According to harmonic transition-state theory on r²SCAN+rVV10//rev-vdW-DF2, the reaction Mo(cyclo[CCHCHCHCH])* → Mo* + cyclo[CCHCHCHCH]* on Mo(321) (remark: the same calculation in rev-vdW-DF2 missed its lab check on barriers) has a log10(k<sub>1</sub>/s⁻¹), forward step, T = 200 °C of 6.3, a log10(k<sub>1</sub>/s⁻¹), forward step, T = 300 °C of 7.5, a log10(k<sub>1</sub>/s⁻¹), forward step, T = 400 °C of 8.3 and a log10 of the reverse rate coefficient in s⁻¹ per surface site at 300 °C, for unit coverages of the reacting species of 8.7.

According to harmonic transition-state theory on r²SCAN+rVV10//rev-vdW-DF2, the reaction Ru(dmbd)(CO)3* + O* → Ru(CH3C(CH)C(CH2)CH3)(CO)3* + OH* on Ru(0001) (dmbd: 2,3-dimethylbutadiene) (remark: the same calculation in rev-vdW-DF2 missed its lab check on barriers; a ligand is bound by another atom than usual) has a log10 of the forward rate coefficient in s⁻¹ per surface site at 200 °C, for unit coverages of the reactants of -7.4, a log10 of the forward rate coefficient in s⁻¹ per surface site at 300 °C, for unit coverages of the reactants of -3.7 and a log10 of the forward rate coefficient in s⁻¹ per surface site at 400 °C, for unit coverages of the reactants of -1.1.